DFT results

With GGA-PBE, we obtain for a neutral Al-on-In antisite in InAlN2 (P3m1) (36-atom cell, from the pure elements) a formation enthalpy of -3.20 eV. With GGA-PBEsol, we obtain for a neutral N vacancy in wurtzite AlN (P63mc) (36-atom cell, N-rich) (remark: doubtful: it includes the strain energy of another functional's geometry) a formation enthalpy of 6.09 eV. Calculations on a neutral S vacancy defect in Zn2STe (R3m, No. 160) (28-atom supercell, referenced to the pure elements) with PBE+D4 (remark: doubtful: it includes the strain energy of another functional's geometry) yield a formation enthalpy of 3.46 eV. With GGA-PBEsol, we obtain for a neutral Sb vacancy defect in Pt6InSb (P4/mmm, No. 123) (32-atom supercell, referenced to the pure elements) (remark: doubtful: it includes the strain energy of another functional's geometry) a formation enthalpy of 2.82 eV. With PET-MAD-S 1.6 (machine-learned potential), we obtain for a neutral S-on-Se antisite (site 1 of 2) in SeS (C2, No. 5) (24-atom supercell, S-rich conditions) (remark: doubtful: it relaxed to a cell whose proportions differ from the given one's by over 8%) a formation enthalpy of -0.01 eV. Calculations on a neutral S-on-Se antisite in Tl3AsSe2S (Cm, No. 8) (28-atom supercell, referenced to the pure elements) with r²SCAN (remark: doubtful: it includes the strain energy of another functional's geometry) yield a formation enthalpy of -0.03 eV. Calculations on a neutral O vacancy defect (site 2 of 9) in La5YO9 (P3m1, No. 156) (45-atom supercell, referenced to the pure elements) with SevenNet-l3i5 (machine-learned potential) yield a formation enthalpy of 6.03 eV. Calculations on a neutral Ge vacancy defect (site 6 of 6) in Ge5Si (R3, No. 146) (24-atom supercell, Ge-rich conditions) with GGA-PBE (remark: doubtful) yield a formation enthalpy of 2.30 eV. Calculations on a neutral Si vacancy defect (site 3 of 10) in GeCSi10 (P1, No. 1) (36-atom supercell, referenced to the pure elements) with PET-OMAD-S (machine-learned potential) yield a formation enthalpy of 2.39 eV. Calculations on a neutral Zn vacancy defect (site 1 of 3) in MgZnO2 (P3m1, No. 156) (36-atom supercell, referenced to the pure elements) with PET-OMat-S (machine-learned potential) yield a formation enthalpy of 5.33 eV. Calculations on a neutral Nb vacancy defect in a sheet of NbSe2 (36-atom supercell, Se-rich conditions) with GGA-PBE (remark: doubtful: it includes the strain energy of another functional's geometry) yield a formation enthalpy of 2.17 eV. Calculations on a neutral interstitial H atom in B3 BeSe (54-atom supercell, Se-rich conditions) with revPBE+D3(BJ) (remark: doubtful: it includes the strain energy of another functional's geometry) yield a formation enthalpy of 2.56 eV. Calculations on a neutral N vacancy defect in willemite-II Si3N4 (28-atom supercell, Si-rich conditions) with PW91 (remark: doubtful: it includes the strain energy of another functional's geometry) yield a formation enthalpy of 3.41 eV. With PET-MAD-S 1.6+D3(BJ) (machine-learned potential), we obtain for a neutral Al interstitial in In2GaAlSb4 (Pm, No. 6) (32-atom supercell, referenced to the pure elements) a formation enthalpy of 1.31 eV. Calculations on a neutral Te vacancy defect (site 3 of 8) in MoW3Te8 (Pm, No. 6) (24-atom supercell, referenced to the pure elements) with PBE+D3(BJ) yield a formation enthalpy of 3.08 eV. Calculations on a neutral S-on-Se antisite in Zn2SSe (R3m) (28-atom cell, from the pure elements) with MACE-MPA-0 (machine-learned potential) yield a formation enthalpy of -0.20 eV.